First-principles data

* Sc2InN3 (space group C2/m), C2/m configuration, 44% heteroatomic pairs: DFT-LDA (remark: doubtful: it includes the strain energy of another functional's geometry) energy relative to the C2/m order with 50% unlike pairs -5.590 meV/atom
* YSc2N3 (space group C2/m), C2/m configuration, 44% heteroatomic pairs: WC (remark: doubtful: it includes the strain energy of another functional's geometry) energy relative to the C2/m order with 50% unlike pairs -8.377 meV/atom
* AlSc2N3 (space group C2/m), C2/m configuration, 44% heteroatomic pairs: DFT (r2SCAN) energy relative to the C2/m order with 50% unlike pairs -29.93 meV/atom